First-principles data

DFT-PBEsol predicts that HfMo4 in R-3m, no. 166 has a bulk modulus B_0 of 235 GPa. PET-MAD-S 1.6 (machine-learned potential) gives Sr2SbH in P4/nmm, no. 129 a bulk modulus B_0 of 36 GPa.